## Al substituting for Si at the (211) twin boundary in C11b MoSi2, substituting for Si 2.5 Å from the boundary plane, one solute atom per 0.85 nm²
r2SCAN meta-GGA results
remark: not checked against measurements
solute segregation energy, referenced to a substitutional site in bulk MoSi2 (negative values favour segregation): -0.15 eV